DFT results

rev-vdW-DF2 predicts that rhombohedral InN₂Sc (space group R3̄m) has a K_0 of 185 GPa.
SevenNet-0 (machine-learned potential) gives Mn2CuZn (space group P4/mmm) a K_0 of 67 GPa.